Computed values

ScPdIn2(1 1 0) slab in C2/m, thickness t = 6.7 Å | HSE12 | workfunction 4.02 eV
KNa2ScBr6 in R3, titanium atom occupying a scandium lattice site (TiSc), substitution level 1/4 | MS0 | total spin magnetic moment of the cell 0.998 μB | maximum spin magnetic moment on a single atom 0.933 μB
Tl2ZnF4(1 0 0) slab in I4/mmm, thickness t = 4.1 Å | PBEsol | E_surf 0.22 J/m2
TiRuO3 in P21/m, (010) surface, 11.0 Å film | PBEsol+U | ionization potential 3.84 eV